Computed values

HgZn2Cl6 (C2/c, No. 15) / r²SCAN+rVV10 / per-atom electron population of the occupied Hg(5d) states: 10 / DOS-weighted average of E − E_VBM over occupied Hg 5d states: -5.07 eV / per-atom electron population of the occupied Zn(3d) states: 10 / DOS-weighted average of E − E_VBM over occupied Zn 3d states: -5.04 eV / per-atom electron population of the occupied Cl(3p) states: 5.6 / DOS-weighted average of E − E_VBM over occupied Cl 3p states: -1.62 eV